With r2SCAN+rVV10, we obtain for the band of the umbrella of CH3 bonded to N (2 modes per cell) at the reacting site before the step (O)2Hf(NEtMe)2* + H2O → (O)2Hf(NEtMe)(OH)* + HNEtMe (earlier: Hf(NEtMe)4 binds at O-H and loses NEtMe as HNEtMe, then the grafted group loses NEtMe as HNEtMe to another O-H) on a-SiO<sub>2</sub> with 4.1 surface OH sites per nm² (1.5 nm² cell) (remark: such values missed their lab check in r2SCAN+rVV10; one small patch, and a learned potential made the glass) an ω<sub>harm</sub> (intensity-weighted mean) of 1438 cm^-1.